Computed values

cubic perovskite BaFeO$_{3}$
functional: PBEsol
DOS near E$_{F}$ (about ±0.4 eV): 0.246 states/eV per atom
near-E$_{F}$ spin polarization: -26.47 %
max. atomic spin moment m$_{s}$: 2.755 μB

Ti4WAl2C3 (R3m), neutral Ti vacancy (site 4 of 4), 40-atom cell
functional: r2SCAN
DOS near E$_{F}$ (about ±0.4 eV): 0.368 states/eV per atom